Within rev-vdW-DF2, the CHCHCHCHCH* + O* → CHCHCCHCH* + OH* step on the (111) surface of Ni is found to have a C–H distance in the transition state, breaking bond of 1.41 Å, a H-O bond length in the transition state (forming bond) of 1.30 Å, a magnitude of the imaginary vibrational wavenumber at the saddle point, slab kept rigid of 1493 cm⁻¹, a net charge on the adsorbate at the saddle point (Bader partitioning) of -1.61 e and a zero-point energy contribution to the forward activation barrier of -0.16 eV.